With r2SCAN meta-GGA, we obtain for Nb$_5$Al$_3$B in P6$_3$/mcm, no. 193 an average Nb Bader charge of 0.52 e, an average Al Bader charge of -0.38 e and an average B Bader charge of -1.44 e.

With r2SCAN meta-GGA, we obtain for Sr3LaMg4 in P4/mmm an average Sr Bader charge of 1.13 e, an average La Bader charge of 0.65 e and an average Mg Bader charge of -1.01 e.

Calculations on BaYAgTe$_2$Se in Cmcm, no. 63 with r2SCAN+rVV10 yield an average Ag Bader charge of 0.07 e, an average Ba Bader charge of 1.43 e, an average Y Bader charge of 1.90 e, an average Te Bader charge of -1.13 e and an average Se Bader charge of -1.15 e.

With r2SCAN+rVV10, we obtain for K$_2$LiInP$_2$ in Ibam, no. 72 an average K Bader charge of 0.75 e, an average Li Bader charge of 0.87 e, an average In Bader charge of 0.76 e and an average P Bader charge of -1.57 e.